Computed values

Task: estimate the DFT-PBE result for La2RuAlO6 in P4/mmm (at 4 GPa).
Answer: volume 12 Å^3/atom